{"formula": "CuAl3P2Se2", "sg": "P-4m2", "xc": "HSE", "lattice thermal conductivity in its best direction at 300 K by the Boltzmann equation in HSE06 [W/(m K)]": 10.89}